{"compound": "Hf3PtAl3Si2", "space_group": "#189", "method": "r2SCAN", "L*": 79, "redness (a*)": -4, "CIELAB b* (+ yellow, − blue)": 8, "CIELAB chroma C*": 9}
{"compound": "ZrTaPd4", "space_group": "#65", "method": "r2SCAN", "L*": 72, "redness (a*)": -2, "CIELAB b* (+ yellow, − blue)": -3, "CIELAB chroma C*": 4}
{"compound": "CrNi2Pd", "space_group": "#123", "method": "r2SCAN", "L*": 81, "redness (a*)": 1, "CIELAB b* (+ yellow, − blue)": 7, "CIELAB chroma C*": 7}
{"compound": "BaScGa2", "space_group": "#123", "method": "r2SCAN", "L*": 80, "redness (a*)": 3, "CIELAB b* (+ yellow, − blue)": 3, "CIELAB chroma C*": 4}
{"compound": "FePt2", "space_group": "Immm", "method": "r2SCAN", "L*": 84, "redness (a*)": 0.00, "CIELAB b* (+ yellow, − blue)": 0.00, "CIELAB chroma C*": 0.00}
{"compound": "U2Co3Si", "space_group": "P63/mmc", "method": "r2SCAN", "L*": 82, "redness (a*)": 1, "CIELAB b* (+ yellow, − blue)": 3, "CIELAB chroma C*": 3}
{"compound": "cubic zirconium(III) nitride", "method": "r2SCAN", "L*": 97, "redness (a*)": -2, "CIELAB b* (+ yellow, − blue)": 9, "CIELAB chroma C*": 9}
{"compound": "Zr5ZnAs3", "space_group": "#193", "method": "r2SCAN", "L*": 79, "redness (a*)": -1, "CIELAB b* (+ yellow, − blue)": 10, "CIELAB chroma C*": 10}